Calculated properties

optB88-vdW run on In₃NiLa₃Ge₂ (P6̄2m), (101̄0)-oriented surface, 12.9 Å thick film finished: work function Φ = 2.65 eV
HSE06 hybrid DFT run on Bi₂Sn₂Ca (Cmcm), (0 0 1)-oriented surface, 4.6 Å thick film (remark: doubtful) finished: work function Φ = 4.19 eV